When MnP-type NiSi(010) under a thin melt-quenched SiC layer (layer of 44 atoms per nm², mean of 2 samples, 114 Å² surface cell) is calculated with r2SCAN (remark: a learned potential made the layer), the mean length of the Ni–C bonds joining the added atoms to the substrate is 2.03 Å, the mean length of the Ni–Si bonds joining the added atoms to the substrate is 2.34 Å, the mean length of the Si–C bonds joining the added atoms to the substrate is 1.94 Å and the average adsorbate–substrate Si–Si bond length is 2.56 Å.